Simulation summary

BEEF-vdW on rev-vdW-DF2 geometries predicts that an ordered monolayer of the amine C6H7N (R-NH2 → RNH2*, R = phenyl) on clean Ru(0001) (3.17 molecules per square nanometre, with 1 in the computational cell) (remark: not checked against measurements) has a monolayer formation energy per molecule from the uncoated substrate and the vapor (negative values favorable) of -0.87 eV and a work function of the bare surface of 5.23 eV.
DFT-HSE06 gives near-interface H interstitial in the o-Hf₀.₅Zr₀.₅O₂(100)/a-SiO₂ stack (site in a-SiO₂ at 2.7 Å from interface no. 2, bound to 1 O in the +1 state and to 1 Si plus 1 Zr in the -1 state) (remark: one site in one model; one charge is only metastable; this method missed its lab check; includes rebonding) a mass-weighted distortion ΔQ (+1/0) of 8.8 amu^½ Å.
r²SCAN+rVV10 predicts that the reaction Si(OH)(OtBu)3 → C12H27O4Si* + H* (by O-H scission, opening one of the surface's Si-O bonds; Si(OH)(OtBu)3 = tris(tert-butoxy)(hydroxy)silane) on methylated amorphous SiO2 (a model of SiOCH), with 2.8 Si-CH3 and 1.4 OH per nm² (1.45 nm² cell) (remark: one patch of a glass that a learned potential made; the slab may have a lower form) has a d_TS(H–O) of the bond formed in the reaction of 1.17 Å, a d_TS(O–Si) of the bond formed in the reaction of 1.87 Å, a d_TS(O–H) of the bond cleaved in the reaction of 1.26 Å, a d_TS(O–Si) of the bond cleaved in the reaction of 1.90 Å and a lower bound on the magnitude of the imaginary vibrational frequency at the transition state of 954 cm-1.
optB88-vdW//rev-vdW-DF2 gives surface-bound Mo(NH₂)(HF)F₅ on (001)-oriented, Mo/N-terminated beta-phase Mo₂N (remark: the same calculation in rev-vdW-DF2 missed its lab check; some starts fell apart, so it may be short-lived) a formation energy relative to Mo(s), HF(g), NH₃(g) and H₂(g) of -6.37 eV.
transition-state theory on optB88-vdW//r²SCAN+rVV10 gives the reaction O-H* + Hf(NMe2)4 → O-Hf(NMe2)3* + HNMe2 (Hf(NMe2)4 = tetrakis(dimethylamido)hafnium) at a full inhibitor layer of (dimethylamino)trimethylsilane (bound by SiMe3(NMe2) + H* → SiC3H9* + C2H7N; 3.4 per nm²) on non-crystalline InGaZnO₄ with 6.9 surface OH groups per square nanometer (1.16 nm² periodic slab, gas held at 10 Pa) (remark: not checked against measurements; a surface atom is drawn up, over an unknown barrier; an unconfirmed saddle; one patch of a glass that a learned potential made; the slab has a lower form; with estimated vibrations) an Arrhenius activation energy for reaction from the adsorbed state (250 °C) of 2.55 eV, a decadic logarithm of the rate coefficient in s⁻¹ for reaction out of the adsorbed state at 250 °C of -15.0, a log10(k_rev/s⁻¹) at 250 °C of 4.0 and a log10 of the reaction probability at 250 °C of -26.9.
rev-vdW-DF2 gives Ti(CH₃)Cl adsorbed on the Al-terminated (110) surface of γ-TiAl (remark: this method missed its lab check) a formation energy relative to Ti(s), CH₄(g), HCl(g) and H₂(g) of -1.79 eV.
PBEsol on HSE06 geometries predicts that an iron substitutional on titanium (Fe_Ti) in anatase (titania) (charge +1, spin 3/2, about D2d symmetry, nucleus: Ti with 6 O at 1.88 to 2.01 Å, 3.04 Å from the atom with the most spin, mean of 4 alike) (remark: hardly checked against measurements for such a metal; a lower, rearranged state exists) has a ⁴⁷Ti isotropic hyperfine coupling constant of -1.20 MHz and a ⁴⁷Ti anisotropic hyperfine coupling b (A∥ = a + 2b) of -0.26 MHz.
harmonic transition-state theory on RPBE//rev-vdW-DF2 gives the elementary step Si(CH₃)₃* + * → Si(CH₃)₂* + CH₃* on Ir(111) a log₁₀ of the forward rate constant k_f (s⁻¹) at 200 °C of 7.9, a log₁₀ of the forward rate constant k_f (s⁻¹) at 300 °C of 8.7, a log₁₀ of the forward rate constant k_f (s⁻¹) at 400 °C of 9.3 and a common logarithm of the rate constant of the back reaction in s⁻¹ per site, at 300 °C and unit coverages of 4.1.
harmonic transition-state theory on optB88-vdW//rev-vdW-DF2 gives the dissociation of adsorbed HCOOH into adsorbed COOH and H on Ni(111) (remark: the same calculation in rev-vdW-DF2 missed its lab check on barriers) a log₁₀ of the forward rate constant k_f (s⁻¹) at 200 °C of 7.2, a log₁₀ of the forward rate constant k_f (s⁻¹) at 300 °C of 8.1, a log₁₀ of the forward rate constant k_f (s⁻¹) at 400 °C of 8.8, a common logarithm of the rate constant of the back reaction in s⁻¹ per site, at 300 °C and unit coverages of 5.0 and a log10 of the reaction probability per gas-surface collision at 300 °C of -2.3.
r²SCAN+rVV10 gives a rearranged form of fluorinated β-Ga2O3(010), with terminal F and bridging F, after replacing 1.5 O per nm² by 2 F each (1.37 nm² cell) a shift of the vacuum level from the unmodified surface, relative to the potential deep in the slab of -0.26 eV.
DFT-HSE06 predicts that a lithium substitutional on hafnium (Li_Hf) in monoclinic hafnium dioxide (P2₁/c) (overall spin moment 2 μB when the defect charge is +1, 1 μB when it is 0) (remark: the same atoms are lower as another defect; such values missed their lab check) has an effective phonon energy at charge +1, +1/0 configuration coordinate of 32 meV, a Franck–Condon relaxation energy in charge state 0 after a vertical transition from charge state +1 of 1.49 eV, a Huang–Rhys factor in charge state 0, starting from the geometry of charge state +1 of 34, an effective phonon energy at charge 0, +1/0 configuration coordinate of 39 meV and a photoluminescence linewidth at 0 K for recombination of a conduction-band electron with the defect in charge state +1 of 0.57 eV.
r²SCAN+rVV10 gives a Si atom (bonded to 2 F, and to 2 Si of the surface) of intact adsorbed SiF2 on bare Si(100), with buckled dimers (p(2×2)) (coverage 0.85 per nm²) a minimum bond distance r_min(Si–F) of 1.59 Å, a longest Si–F bond length of 1.60 Å, a shortest bond length Si-Si (to the surface) of 2.39 Å, a longest bond length Si-Si (to the surface) of 2.42 Å and a Δz above the uppermost heavy atom of the adsorbate-free surface of 1.2 Å.